Mg2Cd3TeS4 [I-4m2], light: lamp, lifetime: 1, gap: HSE06, bands: semilocal, shift: 0.13
functional: HSE06, with r2SCAN's spin-orbit correction and a shift set by hand
remark: with an input set by hand
calculated energy gap of the cell's light-absorbing material: 1.78 eV

Tb2Se3 [Pnma]
functional: HSE06, without spin-orbit coupling
remark: 4f levels left out
calculated energy gap of the cell's light-absorbing material: 0.77 eV

2H-molybdenum disulfide [P6_3/mmc]
functional: HSE06, with r2SCAN's spin-orbit correction
calculated energy gap of the cell's light-absorbing material: 1.47 eV

InSb3Se6 [P2_1/m]
functional: HSE06, with r2SCAN's spin-orbit correction
calculated energy gap of the cell's light-absorbing material: 0.61 eV

Sr2ZnS3 [Pnma]
functional: HSE06, with r2SCAN's spin-orbit correction
calculated energy gap of the cell's light-absorbing material: 3.33 eV

LaSiTe3 [R-3], light: lamp, lifetime: 1, gap: HSE06, bands: semilocal
functional: HSE06, with r2SCAN's spin-orbit correction
calculated energy gap of the cell's light-absorbing material: 1.56 eV

InAlTeS2 [Cmc21]
functional: HSE06, with r2SCAN's spin-orbit correction
calculated energy gap of the cell's light-absorbing material: 1.96 eV

rubidium lithium mercury sulfide RbLiHgS2 [I-4m2], light: 450, lifetime: 1, gap: G0W0, bands: semilocal
functional: G₀W₀@r2SCAN, with r2SCAN's spin-orbit correction
calculated energy gap of the cell's light-absorbing material: 2.49 eV